Calculated properties

When BaMg2P2O8 in P-3 is calculated with MACE-MPA-0 (machine-learned potential), the elastic constant C44 is 21.58 GPa, the Poisson's ratio (Hill average) is 0.326, the longitudinal speed of sound in a polycrystal is 5.639 km/s, the transverse speed of sound in a polycrystal is 2.864 km/s and the elastic Debye temperature is 380.2 K.

When chalcopyrite ZnGeSb2 is calculated with LDA, the elastic constant C44 is 39.29 GPa, the Poisson's ratio (Hill average) is 0.264, the longitudinal speed of sound in a polycrystal is 4.085 km/s, the transverse speed of sound in a polycrystal is 2.312 km/s and the elastic Debye temperature is 254.1 K.

We ran MACE-MPA-0 (machine-learned potential) on Ti4RhAg in P4/mmm and found that its elastic constant C44 is 86.76 GPa, its Poisson's ratio (Hill average) is 0.323, its longitudinal speed of sound in a polycrystal is 5.646 km/s, its transverse speed of sound in a polycrystal is 2.887 km/s and its elastic Debye temperature is 379.4 K.

When Ca1 Fe1 Ge2 Ru1 in I-4m2, tetragonal is calculated with PET-OMat-S (machine-learned potential), the elastic constant C44 is 51.90 GPa, the Poisson's ratio (Hill average) is 0.313, the longitudinal speed of sound in a polycrystal is 4.793 km/s, the transverse speed of sound in a polycrystal is 2.500 km/s and the elastic Debye temperature is 319.6 K.

When Mo1 Ru6 Ti1 in P4/mmm, tetragonal is calculated with PET-OMat-S (machine-learned potential), the elastic constant C44 is 146.7 GPa, the Poisson's ratio (Hill average) is 0.305, the longitudinal speed of sound in a polycrystal is 6.066 km/s, the transverse speed of sound in a polycrystal is 3.216 km/s and the elastic Debye temperature is 440.9 K.

We ran PET-OMat-S (machine-learned potential) on Au8 Mo1 in I4/mmm, tetragonal and found that its elastic constant C44 is 26.46 GPa, its Poisson's ratio (Hill average) is 0.435, its longitudinal speed of sound in a polycrystal is 3.034 km/s, its transverse speed of sound in a polycrystal is 1.029 km/s and its elastic Debye temperature is 133.4 K.

We ran PET-OMat-S (machine-learned potential) on Au1 Sr2 Zn1 in R3m, rhombohedral and found that its elastic constant C44 is 5.98 GPa, its Poisson's ratio (Hill average) is 0.295, its longitudinal speed of sound in a polycrystal is 2.483 km/s, its transverse speed of sound in a polycrystal is 1.338 km/s and its elastic Debye temperature is 135.3 K.

We ran EAM (force field) on Cu3 Pd1 Pt2 in P4/mmm, tetragonal (remark: doubtful: it relaxed to a cell whose proportions differ from the given one's by over 8%) and found that its elastic constant C44 is 78.98 GPa, its Poisson's ratio (Hill average) is 0.367, its longitudinal speed of sound in a polycrystal is 4.032 km/s, its transverse speed of sound in a polycrystal is 1.849 km/s and its elastic Debye temperature is 264.2 K.